Simulation summary

An ordered monolayer of the thiol C6H6S (R-SH → RS* + ½ H2, R = phenyl) on bare Ag(111) (4.63 molecules per nm², 2 per cell) was studied in optB88-vdW on rev-vdW-DF2 geometries (remark: this kind of calculation missed its lab check; without the metal adatoms that real thiolates bind; such changes were mostly too negative; noisy by about 0.05 eV), where its change in work function on coating equals -0.76 eV.